Calculated properties

Formula; System; Functional; Remark; Result
one Rh atom filling a single Si vacancy 2.5 Å beneath the Ni/Si-terminated (111) facet of NiSi; c > a > b cell setting; rev-vdW-DF2; this method missed its lab check on pure metals; "Rh-for-Si substitution energy vs. solid rhodium and silicon 1.40 eV; energy of segregation from the corresponding site 4.9 Å deep to this site (negative if favorable) -0.30 eV"
the gas-phase abstraction Si(OCH3)4 + CH3 → Si(OCH2)(OCH3)3 + CH4; -; ωB97M-V//ωB97X-D3(BJ); -; "Eckart κ(T) for the highest transition state at T = 100 °C 12; Eckart κ(T) for the highest transition state at T = 200 °C 4.1; Eckart κ(T) for the highest transition state at T = 300 °C 2.6; Eckart κ(T) for the highest transition state at T = 400 °C 2"